First-principles data

According to r2SCAN+SOC, the HfTaGe(101) surface in P4/nmm (10.2-Å-thick slab) has an electron work function of 3.51 eV.
At the DFT-HSE06 level, the La3GaSi(010) surface in P2_1/m (7.3-Å-thick slab) shows an electron work function of 3.32 eV.